the gas-phase dissociative ionization e⁻ + Mo(MeCp) → Mo⁺ + MeCp + 2 e⁻ was studied in CCSD(T)//ωB97X-D3(BJ) (remark: not checked against measurements), where its thermochemical threshold Eth(0 K) equals 9.36 eV.
P_i in zinc-blende gallium(III) phosphide (most favourable atomic arrangement for each defect charge) was studied in HSE06 (remark: it may have changed its form; a charge isn't stable at this strain; not checked against measurements), where its (+1/0) transition level above the valence band maximum under +2% biaxial (001) in-plane strain, for the lowest-energy orientation equals 1.105 eV.